First-principles data

Q: What does r2SCAN give for Re2O5F (Cmmm)?
A: The E_f is -1.86 eV per atom.

Q: What does r2SCAN+U give for lithium manganese oxide (LiMn3O6) (P2/m, no. 10)?
A: The max. atomic moment is 3.26 μ_B, the magnetization is 0.78 T and the energy gain of the FM state over the most stable alternative spin configuration is -11.3 meV per magnetic atom.

Q: What does HSE06 give for BiCu2In3Te4 (I-4m2)?
A: The computed smallest direct gap is 0.31 eV, the density is 6.15 g/cm³ and the signed distance to the hull of all other phases (positive above) is 15 meV per atom.

Q: What does HSE06 give for NaInSeS (R3m, no. 160)?
A: The computed smallest direct gap is 2.26 eV.

Q: What does r2SCAN give for the Ni-Zn compound Ni3Zn (I4/mmm, no. 139)?
A: The V/N is 11.0 Å^3/atom.

Q: What does PBE give for TlAlS2 (C2/c)?
A: The density is 4.29 g/cm³, the signed distance to the hull of all other phases (positive above) is 14 meV per atom and the cohesion energy is 3.78 eV per atom.

Task: estimate the PBE result for C15 YbIr2.
Answer: density 17.20 g/cm³, signed distance to the hull of all other phases (positive above) -179 meV per atom, cohesion energy 6.07 eV per atom and DOS(EF) 2.18 per eV per atom

Task: estimate the r2SCAN+rVV10 result for PbLuCuS3 (R3m).
Answer: E_f -1.23 eV per atom

Task: estimate the PBE result for Li3FeO4(O2) (P-4c2, no. 116).
Answer: magnetic moment 0.00 μB per atom

Task: estimate the PBE result for the Li-Co-Al compound Li2CoAl2 (I4/mmm, no. 139).
Answer: magnetic moment 0.00 μB per atom

Q: What does r2SCAN give for SrZnSbH (P3m1, no. 156)?
A: The density is 5.36 g/cm³, the signed distance to the hull of all other phases (positive above) is -86 meV per atom and the cohesion energy is 2.79 eV per atom.

Q: What does r2SCAN give for magnesium vanadium boride (MgV2B6) (R-3m, no. 166)?
A: The bulk modulus is 244 GPa.

Task: estimate the r2SCAN result for beryllium carbonate (P42/mnm, no. 136).
Answer: magnetic moment 0.00 μB per atom

Q: What does r2SCAN give for CsTaWO6 (Imma)?
A: The E_f is -2.73 eV per atom.

Q: What does r2SCAN+U fit to orders, mean field give for chromium tungsten fluoride (CrWF6) (C2/m, no. 12) (transition: Curie)?
A: The Curie temperature TC in the mean-field approximation (energy-mapping method) is 132 K.

Q: What does r2SCAN give for YFeCoGe2 (I-4m2)?
A: The V/N is 16.4 Å^3/atom.

Q: What does r2SCAN+rVV10 give for nickel manganese sulfide (NiMn3S4) (Fmm2, no. 42)?
A: The max. atomic moment is 4.05 μ_B and the magnetization is 0.22 T.

Task: estimate the r2SCANh result for Ac2TiO2N2 (I4/mmm, no. 139).
Answer: computed smallest direct gap 1.41 eV, density 8.89 g/cm³ and signed distance to the hull of all other phases (positive above) 1 meV per atom

Task: estimate the r2SCAN result for U2ZrSe3S3 (P-62m, no. 189).
Answer: magnetic moment 0.44 μB per atom

Q: What does r2SCAN+rVV10 give for Cs2AgBSe4 (Pc, no. 7)?
A: The V/N is 30.8 Å^3/atom.

Q: What does r2SCAN+D4 give for ScAlTe2Cl2 (P3m1, no. 156)?
A: The density is 3.65 g/cm³ and the signed distance to the hull of all other phases (positive above) is 89 meV per atom.

Q: What does r2SCAN give for Cs2OsO4F2 (R3, no. 146)?
A: The magnetic moment is 0.00 μB per atom.

Task: estimate the PBE result for skutterudite ThPt4Ge12.
Answer: magnetic moment 0.00 μB per atom

Q: What does r2SCAN give for the Li-Hf-Ir-Sn compound LiHfIrSn (P4mm, no. 99)?
A: The density is 11.21 g/cm³, the signed distance to the hull of all other phases (positive above) is 404 meV per atom, the cohesion energy is 4.99 eV per atom and the DOS(EF) is 0.46 per eV per atom.